Simulation summary

* a-InZnO (In:Zn = 1:2), O atom (bonded to 2 In and 2 Zn; 2.97 Å from the defect) at an O vacancy (charge +2; the missing O was bonded to 2 In and 2 Zn; nearest metals Zn at 2.1 Å, Zn at 2.3 Å, In at 2.4 Å, In at 2.4 Å and Zn at 2.8 Å): r2SCAN (remark: such values missed their lab check; a learned potential made the glass; includes a lasting rearrangement of the glass) quadrupole coupling C_Q of ¹⁷O -2.27 MHz, field-gradient asymmetry η 0.65
* monoclinic HfO2 (P21/c), W on Hf's site next to Zr on Hf's site, charge +2, atom: Zr with 7 O at 2.04 to 2.28 Å, part of the defect: r2SCAN ΔSCF (remark: such values missed their lab check, which had only other elements) core-level Zr 3d binding-energy shift (relative to Zr on Hf's site at charge 0) 0.49 eV, initial-state part of the Zr 3d shift (relative to Zr on Hf's site at charge 0) 0.50 eV, final-state (screening) part of the Zr 3d shift (relative to Zr on Hf's site at charge 0) -0.01 eV
* bare Ge(100), with buckled dimers (p(2×2)), surface Ge atom (bonded to 3 Ge, and to N of the adsorbate; 0.5 Å below the adsorbate-free surface's top heavy atom) beside the adsorbed product of the step ZrCp(NMe2)3 → Zr(C5H5)(NMe2)2* + NMe2*, coverage 0.78 per nm²: r2SCAN on r2SCAN+rVV10 geometries (remark: the product may have lower forms) Bader charge of Ge (ground state) 0.28 e, Bader charge of Ge (with the core hole, counting its charge) 0.07 e
* gaseous Sc(CH3C(O)O)Cl2: ωB97X-D3(BJ) dipole moment 4.67 D